Computed values

| crystal | space group | case | theory | result |
|---|---|---|---|---|
| Na3CoO3 | #2 | - | DFT-PBE | formation energy -1.27 eV/atom |
| YTiB4 | #191 | compare: mixture | DFT-PBEsol | volume in PBEsol 9.95 Å³ per atom; formation energy in PBEsol -0.858 eV per atom |